DFT results

compound  symmetry  theory  plasma frequency [eV]  rms Fermi velocity [×10⁵ m/s]  resistivity times mean free path [×10⁻¹⁶ Ω m²]
Nb6RuAl  Pm-3  r2SCAN  3.52  3.35  14.2